Crystal & Case & Theory & Remark & Surface energy σ [J/m^2] \\
\hline
L1₂-ordered Pt$_{3}$Ag & (311) facet, 7.1 Å thick film & LDA & doubtful: it includes the strain energy of another functional's geometry & 2.2 \\